- Hg [P6/mmm]: DFT (r2SCAN) elongation of the equilibrium shape 1, flatness of the equilibrium shape 1.04, mean surface energy of the equilibrium shape 0.22 J/m², formation energy of a 5 nm particle 0.042 eV per atom, sphericity of the equilibrium shape 0.97, share of the equilibrium shape on {0001} 3.5 %
- cubic Tl₂O₃: r²SCAN+rVV10 elongation of the equilibrium shape 1, flatness of the equilibrium shape 1, share of the equilibrium shape on its main form of face 91 %, mean surface energy of the equilibrium shape 0.864 J/m², formation energy of a 5 nm particle -0.735 eV per atom, sphericity of the equilibrium shape 0.88
- Y6In3O [Cmc21]: DFT (r2SCAN) elongation of the equilibrium shape 1.02, flatness of the equilibrium shape 1.06, mean surface energy of the equilibrium shape 1.002 J/m², formation energy of a 5 nm particle -0.775 eV per atom, sphericity of the equilibrium shape 0.98
- Sr3Mn2O6 [I4/mmm]: DFT (r2SCAN) elongation of the equilibrium shape 1, flatness of the equilibrium shape 1.1, share of the equilibrium shape on its main form of face 40 %, mean surface energy of the equilibrium shape 0.89 J/m², formation energy of a 5 nm particle -2.593 eV per atom, sphericity of the equilibrium shape 0.90
- ZrP2 [Pnma]: DFT (r2SCAN) elongation of the equilibrium shape 1.03, flatness of the equilibrium shape 1.02, share of the equilibrium shape on its main form of face 22 %, mean surface energy of the equilibrium shape 1.21 J/m², formation energy of a 5 nm particle -0.925 eV per atom, sphericity of the equilibrium shape 0.95
- NbZn2Al [P4/mmm]: DFT (r2SCAN) elongation of the equilibrium shape 1, flatness of the equilibrium shape 1.04, share of the equilibrium shape on its main form of face 33 %, mean surface energy of the equilibrium shape 2.057 J/m², formation energy of a 5 nm particle -0.091 eV per atom, sphericity of the equilibrium shape 0.96
- Sc₂SeS [R3m, no. 160]: DFT (r2SCAN) elongation of the equilibrium shape 1, flatness of the equilibrium shape 1.03, mean surface energy of the equilibrium shape 0.866 J/m², formation energy of a 5 nm particle -1.838 eV per atom, sphericity of the equilibrium shape 0.88
- Zr₄N [Cmce, no. 64]: DFT (r2SCAN) elongation of the equilibrium shape 1.04, flatness of the equilibrium shape 1.09, share of the equilibrium shape on its main form of face 36 %, mean surface energy of the equilibrium shape 1.923 J/m², formation energy of a 5 nm particle -0.536 eV per atom, sphericity of the equilibrium shape 0.96
- Ca₂ScSbO₆ [P2₁/c, no. 14]: DFT (r2SCAN) elongation of the equilibrium shape 1.03, flatness of the equilibrium shape 1.01, share of the equilibrium shape on its main form of face 23 %, mean surface energy of the equilibrium shape 1.46 J/m², formation energy of a 5 nm particle -2.824 eV per atom, sphericity of the equilibrium shape 0.935
- Cs₂ThTe₃ [C2/m, no. 12]: r²SCAN+rVV10 elongation of the equilibrium shape 1, flatness of the equilibrium shape 1.054, share of the equilibrium shape on its main form of face 41 %, mean surface energy of the equilibrium shape 0.34 J/m², formation energy of a 5 nm particle -1.339 eV per atom, sphericity of the equilibrium shape 0.90
- Li3Pu2Rh4 [P-3m1]: DFT (r2SCAN) elongation of the equilibrium shape 1, flatness of the equilibrium shape 1.25, share of the equilibrium shape on its main form of face 22 %, mean surface energy of the equilibrium shape 1.175 J/m², formation energy of a 5 nm particle -0.298 eV per atom, sphericity of the equilibrium shape 0.95
- SrZnO2 [Pnma]: r²SCAN+rVV10 elongation of the equilibrium shape 1.02, flatness of the equilibrium shape 1.022, share of the equilibrium shape on its main form of face 38 %, mean surface energy of the equilibrium shape 1.12 J/m², formation energy of a 5 nm particle -2.253 eV per atom, sphericity of the equilibrium shape 0.91